LAK on r2SCAN geometries predicts that a Zn atom (neighbours O at 1.93, 1.97 and 1.98 Å; nearest metal Ga at 2.93 Å; 1.94 Å from the defect) at an O vacancy (charge +1; the missing O was bonded to 1 In and 2 Zn; nearest metals Zn at 1.9 Å, Zn at 2.0 Å, In at 2.7 Å, Ga at 3.6 Å and Zn at 3.6 Å) in amorphous InGaZnO₄ generated with a cooling rate of 270 K/ps (remark: a learned potential made the glass; this form is never the stable one in HSE06) has a s contribution to the local spin moment in the PAW sphere of 0.056 electrons, a p component of the local spin magnetization in the PAW sphere of 0.048 electrons and an atomic d spin population ρ_d within the PAW radius of 0.000 electrons.